Simulation summary

With r2SCAN meta-GGA, we obtain for the AlInSb₂ (112̄0) surface (space group P3m1) (t_film = 6.7 Å) an average distance from each atom to its closest neighbor of 2.705 Å, a vertical distance between the film's topmost and bottommost nuclei of 5.135 Å and a closest atom–atom distance of 2.643 Å.
With DFT (PBE), we obtain for the S₂Sn (001) surface (space group Fd3̄m) (t_film = 10.6 Å) an average distance from each atom to its closest neighbor of 2.550 Å, a vertical distance between the film's topmost and bottommost nuclei of 8.412 Å and a closest atom–atom distance of 2.491 Å.